Computed values

We ran DFT-r2SCAN on Sc2Co3Pd in No. 194 and found that its Re(ε) at 633 nm is -3.6 and its imaginary part of the dielectric constant at a wavelength of 633 nm is 26.

We ran DFT-r2SCAN on La4Ni3Ga in No. 25 and found that its Re(ε) at 633 nm is -2.4 and its imaginary part of the dielectric constant at a wavelength of 633 nm is 20.

When TaReSi in No. 189 is calculated with DFT-r2SCAN, the Re(ε) at 633 nm is 21 and the imaginary part of the dielectric constant at a wavelength of 633 nm is 18.

We ran DFT-r2SCAN on MgHfAu6 in No. 12 and found that its Re(ε) at 633 nm is -7.4 and its imaginary part of the dielectric constant at a wavelength of 633 nm is 21.